Computed values

| Compound | Symmetry | Functional | Mean phonon frequency (Sr) [cm-1] | Mean phonon frequency (V) [cm-1] | Mean phonon frequency (O) [cm-1] |
|---|---|---|---|---|---|
| VSr3O6 | Cmc2_1, No. 36 | DFT-r2SCAN | 133 | 419 | 377 |